Computed values

Within AFQMC, MgGeO₃ ilmenite is found to have an E_coh of 5.179 eV per atom.

Within PET-MAD-S 1.6 (machine-learned potential), Zn₃S₂Te (#156) (under biaxial strain of -0.5% in the (0001) plane) is found to have a strain energy per atom of 0.460 meV atom⁻¹ and a mean in-plane stress σ∥ (positive = tensile) of -0.660 GPa.